Calculated properties

HfZr<sub>2</sub>Se<sub>6</sub> (P-3m1), selenium vacancy by the study of a defect in HSE06 (in r2SCAN+rVV10's lattice) => distance of the anion vacancy's deepest level from a band edge, by HSE06 0.40 eV